GeO$_2$SnSr$_6$ in Imm2, orthorhombic; OFR2; computed bandgap: 0.2 eV
Al$_2$Se$_4$Zn(101) slab in I$\bar{4}$2m, tetragonal, thickness t = 9.7 Å; HSE; computed bandgap: 3.0 eV [expt.: bulk Al2Se4Zn (phase not stated): band gap = 3.68 eV (single crystal, 10 K, direct, A exciton series limit, E||c, excitonic reflection spectra)]
BaBrN$_3$ in P2$_1$/m, monoclinic; RS-DDH; computed bandgap: 6.3 eV
FeNi$_3$(0001) slab in P6$_3$/mmc, hexagonal, thickness t = 8.0 Å; r²SCAN; computed bandgap: 0.0 eV